Computed values

| Compound | Space group | Case | Theory | Remark | Result |
|---|---|---|---|---|---|
| Si | Fd-3m | Fe on Si's site at the Lomer edge dislocation, Burgers vector 1/2⟨110⟩, line along ⟨110⟩, glide plane (001), core structure: 5/7 ring, one defect per 15.4 Å of line | r2SCAN meta-GGA | the crystal between the cell's cores is strongly sheared | nearest-neighbor distance of Fe at the dislocation core, charge state -1 2.47 Å; q_Löwdin(Fe) at the dislocation core, defect charge q = -1 1.03 e; m_Hirshfeld(Fe) at the dislocation core, q = -1 3.71 μB; distance from the dislocation core center to the most stable site, q = -1 3.0 Å; Voronoi excess volume, before segregation, of its most favourable core site at charge -1 20.7 % |
| Ti | #194 | Fe_Ti at the (0001) I2 stacking fault | r2SCAN meta-GGA | this method probably overstates the magnetism | d_NN(Fe), site closest to fault plane 2.845 Å; shortest interatomic distance to Fe at a site far from the fault 2.828 Å; defect relaxation volume away from the fault, in the bulk-like region -5.2 Å^3 |